Crystal	Space group	Case	Method	Result
orthorhombic TiTaCo2Si2 (titanium tantalum cobalt silicide)	Pmn2_1, orthorhombic	(100)-oriented surface, 7.3 Å thick film	PBEsol	avg. NN distance rNN 2.328 angstrom; slab thickness between the outermost nuclei 5.862 angstrom; closest atom–atom distance 2.234 angstrom
orthorhombic Fe3NiP2 (iron nickel phosphide)	Pmn2_1, orthorhombic	(100)-oriented surface, 7.0 Å thick film	PBEsol	avg. NN distance rNN 2.210 angstrom; slab thickness between the outermost nuclei 5.979 angstrom; closest atom–atom distance 2.174 angstrom
Sr2MnO4 (strontium manganese oxide)	-	(001) surface slab, thickness ~12 Å, Ca replacing the outermost Sr atoms	PBE	avg. NN distance rNN 2.083 angstrom; out-of-plane distance between the outermost atoms 10.14 angstrom; shortest interatomic distance between a substituted site and the remainder of the film 2.478 angstrom
MoP	P-6m2	(11-20) surface, 4.9 Å film	PBE	avg. NN distance rNN 2.410 angstrom; slab thickness between the outermost nuclei 3.725 angstrom; closest atom–atom distance 2.352 angstrom
MnCo	Pm-3m	(110) surface, 7.9 Å film	PBEsol	avg. NN distance rNN 2.366 angstrom; slab thickness between the outermost nuclei 6.033 angstrom; closest atom–atom distance 2.307 angstrom
rhombohedral In(10-11) surface	R-3m, rhombohedral	14.4 Å thick film	PBE	avg. NN distance rNN 3.263 angstrom; slab thickness between the outermost nuclei 11.38 angstrom; closest atom–atom distance 3.263 angstrom
rhombohedral InGaPSb(11-20) surface	R3m, rhombohedral	4.3 Å thick film	PBE	avg. NN distance rNN 2.477 angstrom; slab thickness between the outermost nuclei 3.241 angstrom; closest atom–atom distance 2.322 angstrom
monoclinic IrPtSi2 (iridium platinum silicide)	P2_1/m, monoclinic	(010)-oriented surface, 7.1 Å thick film	PBEsol	avg. NN distance rNN 2.342 angstrom; slab thickness between the outermost nuclei 5.317 angstrom; closest atom–atom distance 2.299 angstrom
SnF2	P41212	(001) surface, 8.5 Å film	PBE	avg. NN distance rNN 2.100 angstrom; slab thickness between the outermost nuclei 7.108 angstrom; closest atom–atom distance 2.099 angstrom
tetragonal NbS2 (niobium sulfide)	P4_2/mnm, tetragonal	(100)-oriented surface, 9.0 Å thick film	PBEsol	avg. NN distance rNN 2.368 angstrom; slab thickness between the outermost nuclei 8.733 angstrom; closest atom–atom distance 2.318 angstrom
A-type Y2O3(11-20) surface	-	5.5 Å thick film	PBEsol	avg. NN distance rNN 2.172 angstrom; slab thickness between the outermost nuclei 3.890 angstrom; closest atom–atom distance 2.082 angstrom
tiemannite (HgSe)	-	(110)-oriented surface, 6.5 Å thick film	r²SCAN	avg. NN distance rNN 2.627 angstrom; slab thickness between the outermost nuclei 4.718 angstrom; closest atom–atom distance 2.612 angstrom
tetragonal TaMoN (tantalum molybdenum nitride)	P4/nmm, tetragonal	(100)-oriented surface, 4.6 Å thick film	PBEsol	avg. NN distance rNN 2.042 angstrom; slab thickness between the outermost nuclei 3.062 angstrom; closest atom–atom distance 1.991 angstrom
Ag(110) surface	-	17.6 Å thick film	PBE	avg. NN distance rNN 2.898 angstrom; slab thickness between the outermost nuclei 15.97 angstrom; closest atom–atom distance 2.868 angstrom
hexagonal NaBaP (sodium barium phosphide)	P-62m, hexagonal	(10-10)-oriented surface, 13.6 Å thick film	PBEsol	avg. NN distance rNN 3.011 angstrom; slab thickness between the outermost nuclei 12.43 angstrom; closest atom–atom distance 2.846 angstrom
ScAlO3 perovskite(001) surface	-	5.0 Å thick film	PBE	avg. NN distance rNN 1.893 angstrom; slab thickness between the outermost nuclei 4.075 angstrom; closest atom–atom distance 1.834 angstrom
monoclinic GeSiN2O(001) surface	P2_1, monoclinic	9.6 Å thick film	PBEsol	avg. NN distance rNN 1.700 angstrom; slab thickness between the outermost nuclei 7.931 angstrom; closest atom–atom distance 1.660 angstrom
Al4GeO8	C2/m	(001) surface, 15.1 Å film	PBEsol	avg. NN distance rNN 1.790 angstrom; slab thickness between the outermost nuclei 14.35 angstrom; closest atom–atom distance 1.718 angstrom
perovskite GdScO3(100) surface	-	8.7 Å thick film	PBE	avg. NN distance rNN 2.092 angstrom; slab thickness between the outermost nuclei 7.433 angstrom; closest atom–atom distance 1.989 angstrom
Sb2SSeTe	R3m	sheet, 1 layer	PBE+D3(BJ)	avg. NN distance rNN 2.854 angstrom; out-of-plane distance between the outermost atoms 6.876 angstrom; unit-cell edge length a 4.039 angstrom
CsCl-type RuAl(110) surface	-	8.4 Å thick film	r²SCAN	avg. NN distance rNN 2.572 angstrom; slab thickness between the outermost nuclei 6.320 angstrom; closest atom–atom distance 2.571 angstrom
HfTiN2	P4/mmm	(110) surface, 6.6 Å film	PBEsol	avg. NN distance rNN 2.119 angstrom; slab thickness between the outermost nuclei 4.527 angstrom; closest atom–atom distance 1.996 angstrom
tetragonal Ga4AlPAs4(100) surface	I-4m2, tetragonal	4.0 Å thick film	PBEsol	avg. NN distance rNN 2.369 angstrom; slab thickness between the outermost nuclei 3.107 angstrom; closest atom–atom distance 2.281 angstrom
bcc Au(111) surface	-	8.4 Å thick film	PBEsol	avg. NN distance rNN 2.717 angstrom; slab thickness between the outermost nuclei 6.854 angstrom; closest atom–atom distance 2.692 angstrom
hcp Mg	P63/mmc	(0001) surface, 5.2 Å film	PBEsol	avg. NN distance rNN 3.175 angstrom; slab thickness between the outermost nuclei 2.632 angstrom; closest atom–atom distance 3.175 angstrom
ilmenite-type LiAsO3(11-20) surface	R-3, rhombohedral	4.8 Å thick film	LDA	avg. NN distance rNN 1.759 angstrom; slab thickness between the outermost nuclei 4.998 angstrom; closest atom–atom distance 1.655 angstrom
hexagonal HfSiC2(11-20) surface	P6_3mc, hexagonal	8.4 Å thick film	PBEsol	avg. NN distance rNN 1.908 angstrom; slab thickness between the outermost nuclei 7.045 angstrom; closest atom–atom distance 1.789 angstrom
tetragonal TiCoNiSi6 (titanium cobalt nickel silicide)	I4mm, tetragonal	(100)-oriented surface, 3.6 Å thick film	LDA	avg. NN distance rNN 2.313 angstrom; slab thickness between the outermost nuclei 2.362 angstrom; closest atom–atom distance 2.216 angstrom
Pb5SSe4	Immm	(010) surface, 9.3 Å film	PBE	avg. NN distance rNN 2.992 angstrom; slab thickness between the outermost nuclei 6.108 angstrom; closest atom–atom distance 2.879 angstrom
trigonal InGa3Se2S2	P3m1, trigonal	-	PBE+D3(BJ)	avg. NN distance rNN 2.466 angstrom; unit-cell edge length a 3.747 angstrom; unit cell dimension c 15.94 angstrom; avg. distance from In to its 4 NNs 2.601 angstrom; avg. distance from Ga to its 4 NNs 2.444 angstrom
tetragonal PbZnPF(100) surface	P4/nmm, tetragonal	7.9 Å thick film	PBEsol	avg. NN distance rNN 2.341 angstrom; slab thickness between the outermost nuclei 6.066 angstrom; closest atom–atom distance 2.273 angstrom
CuPt-ordered InGaSb2(11-20) surface	-	6.8 Å thick film	PBE	avg. NN distance rNN 2.735 angstrom; slab thickness between the outermost nuclei 5.246 angstrom; closest atom–atom distance 2.674 angstrom